Sr₂CoTaO₆ in #225, element: O, temperature: 1200, vacancies: 2
functional: PET-MAD, by classical dynamics
remark: an upper limit
log₁₀ Dtr of O (or upper bound) at 1200 K for a vacancy fraction of 2% on its sublattice (universal-potential MD): -7.12 cm²/s
log σ_ion (or upper bound) for O from uMLIP MD at T = 1200 K and 2% O-site vacancy concentration: -1.64 S/cm